Computed values

We ran EAM (force field) on the (11-20) AlW2 surface (P-3m1) (6.6 Å thick film) and found that its surface energy γ is 1.76 J/m².

We ran DFT-r2SCAN on the (010) O7Ti2V2 surface (C2/m) (4.3 Å thick film) and found that its surface energy γ is 1.23 J/m².

We ran DFT-r2SCAN on PdNi2Se2 (C2/m) and found that its DOS within ~0.4 eV of EF is 0.708 states/eV per atom.

When BeMgTe4Zn2 (Pm) is calculated with vdW-DF3-opt1 (remark: doubtful: it includes the strain energy of another functional's geometry), the ΔEf is -0.49 eV/atom.

We ran DFT-HSE06 on a neutral Sr self-interstitial (Sr_i) in O4SnSr2 (Pbam) (28-atom cell, chemical potentials of the pure elements) (remark: doubtful: it includes the strain energy of another functional's geometry) and found that its formation energy is 3.80 eV.

When Al3Hf2Ru (P6_3/mmc) is calculated with vdW-DF-cx, the DOS within ~0.4 eV of EF is 0.759 states/eV per atom.

When the (10-10) Nb2Ru3Ti surface (P-3m1) (11.4 Å thick film) is calculated with r²SCAN+SOC, the work function Φ is 3.89 eV.

When Be2MgTe3 (Cc) is calculated with DFT-HSE06, the calculated largest energy gap near the Fermi level is 2.751 eV and the calculated HOMO-LUMO gap is 2.751 eV.

We ran DFT-HSE06 on a (10-10) film of Ag2CrO2 (about 10 Å thick, with Na for the outermost Ag) and found that its magnetic moment is 0.57 μB per atom.

We ran EV93 on Bi2Li3Tb (P-3m1) and found that its DOS within ~0.2 eV of EF is 0.786 states/eV per atom, its spin polarization near the Fermi level is -89.50 % and its maximum atom-resolved spin moment is 5.646 Bohr magnetons.

When neutral antisite B on the Pt sublattice (BPt) (3-fold site) in B5Cu3Pt9 (P-62m) (34-atom cell, chemical potentials of the pure elements) is calculated with PET-OMat-S (machine-learned potential), the formation energy is 2.44 eV.

We ran MACE-MPA-0 (machine-learned potential) on Ti on the W site (TiW) in delta-NW (1 of 18 replaced) and found that its energy of substitution is -2.91 eV.

We ran TASK on the (110) AlCoLiTa surface (F-43m) (16.6 Å thick film) and found that its work function Φ is 3.09 eV.

When N on the O site (NO) (next to 2 Te) in O4Rb2Te (I4/mmm) (1 of 20 replaced) is calculated with DFT-r2SCAN, the total magnetic moment per cell is 1 Bohr magnetons and the maximum atom-resolved spin moment is 0.713 Bohr magnetons.

When O3Y2 (Ia-3) is measured, the electron affinity is 1.84 eV. We ran DFT-PBEsol on the (10-11) A-type O3Y2 surface (11.1 Å thick film) and found that its electron affinity (EA) is 1.51 eV.

When Sb on the Se site (SbSe) (site 1 of 6) in SSe3TaW (Cm) (1 of 12 replaced) is calculated with HSE06+D3(BJ), the DOS within ~0.4 eV of EF is 0.199 states/eV per atom.

We ran PBEsol+DMFT on Li on the Zn site (LiZn) in Au3TiZn2 (P4/mmm) (1 of 8 replaced) and found that its max. long-lived d moment (PM state) is 0.627 Bohr magnetons and its max. d-shell μ_inst is 1.749 Bohr magnetons.

When MgLaAu2Zn2 (P-3m1) is calculated with AM05 (remark: doubtful: it includes the strain energy of another functional's geometry), the ΔEf is -0.49 eV/atom.

We ran revTPSS on Sb on the Mo site (SbMo) in tetragonal MoO4Sr (1 of 4 replaced) and found that its total magnetic moment per cell is 1 Bohr magnetons and its maximum atom-resolved spin moment is 0.153 Bohr magnetons.

When a neutral Sn vacancy (VSn) in a sheet of O4PtSn (36-atom host supercell) is calculated with DFT-HSE06, the valence band maximum below the vacuum level is 8.32 eV.

We ran DFT-PBEsol on F6LuY (Fm-3m) and found that its mean high-frequency relative permittivity is 2.008, its orientationally averaged refractive index in the long-wavelength limit is 1.417 and its birefringence Δn (ne − no) is 0.000.

We ran DFT (LDA) on the (10-10) NbNi3 surface (P6_3/mmc) (8.8 Å thick film) and found that its work function Φ is 4.43 eV.

We ran MVS on CFe2Si2Zr2 (C2/m) and found that its DOS within ~0.2 eV of EF is 0.462 states/eV per atom.

We ran DFT-r2SCAN on a neutral Mg vacancy (site 1 of 4) in Mg4CdZn3O8 (P1) (32-atom cell) and found that its total magnetic moment per cell is 1.937 Bohr magnetons and its maximum atom-resolved spin moment is 0.381 Bohr magnetons.